DFT results

Compound & Symmetry & System & Method & Remark & Result \\
\hline
rhombohedral yttrium oxyfluoride & - & W interstitial defect & HSE06 hybrid DFT & this charge state isn't settled & nearest-neighbor W-O distance (charge state +6) 1.90 Å; nearest-neighbor W-O distance (charge state +5) 1.90 Å; nearest-neighbor W-O distance (charge state +4) 2.05 Å; nearest-neighbor W-O distance (charge state +3) 2.17 Å; nearest-neighbor W-O distance (charge state +2) 2.22 Å; nearest-neighbor W-O distance (charge state +1) 2.22 Å \\
bixbyite yttrium oxide & - & W interstitial defect & HSE06 hybrid DFT & - & nearest-neighbor W-O distance (charge state +6) 1.91 Å; nearest-neighbor W-O distance (charge state +5) 1.94 Å; nearest-neighbor W-O distance (charge state +4) 2.00 Å; nearest-neighbor W-O distance (charge state +3) 2.12 Å; nearest-neighbor W-O distance (charge state +2) 2.16 Å; nearest-neighbor W-O distance (charge state +1) 2.23 Å \\
Pb2ZrTiO6 & R3m & W on Ti's site & r2SCAN meta-GGA & - & nearest-neighbor W-O distance (charge state +2) 1.86 Å; W displacement from the ideal lattice site, charge state +2 0.04 Å; nearest-neighbor W-O distance (charge state +1) 1.85 Å; W displacement from the ideal lattice site, charge state +1 0.06 Å; nearest-neighbor W-O distance (charge state 0) 1.96 Å; W displacement from the ideal lattice site, charge state 0 0.07 Å \\
HZO & P2$_{1}$, #4 & substitutional W impurity at the Zr site, alloy with an ordered atomic arrangement & r2SCAN meta-GGA & - & nearest-neighbor W-O distance (charge state -4) 2.05 Å; W displacement from the ideal lattice site, charge state -4 0.83 Å \\
ferroelectric LiNbO3 & R3c & W on Li's site & HSE06 hybrid DFT & - & nearest-neighbor W-O distance (charge state -1) 2.10 Å; W displacement from the ideal lattice site, charge state -1 0.41 Å \\
monoclinic gallium oxide & - & substitutional W impurity at the Ga site, Wyckoff letter i, multiplicity 4, bonded to 6 O, mean bond length 2.00 Å & r2SCAN meta-GGA & - & nearest-neighbor W-O distance (charge state 0) 2.08 Å; W displacement from the ideal lattice site, charge state 0 0.03 Å \\
C-type scandium oxide & - & substitutional W impurity at the Sc site, substitutional site 8a, coordination number 6 with O ligands, mean bond length at the site 2.12 Å & r2SCAN meta-GGA & - & nearest-neighbor W-O distance (charge state +3) 1.92 Å; W displacement from the ideal lattice site, charge state +3 0.01 Å; nearest-neighbor W-O distance (charge state +1) 2.03 Å; W displacement from the ideal lattice site, charge state +1 0.00 Å; nearest-neighbor W-O distance (charge state 0) 2.13 Å; W displacement from the ideal lattice site, charge state 0 0.00 Å \\
HfO2 & P42/nmc & W on Hf's site & HSE06 hybrid DFT & this charge state isn't settled & nearest-neighbor W-O distance (charge state +2) 1.82 Å; W displacement from the ideal lattice site, charge state +2 0.20 Å; nearest-neighbor W-O distance (charge state +1) 1.87 Å; W displacement from the ideal lattice site, charge state +1 0.17 Å; nearest-neighbor W-O distance (charge state 0) 2.02 Å; W displacement from the ideal lattice site, charge state 0 0.01 Å \\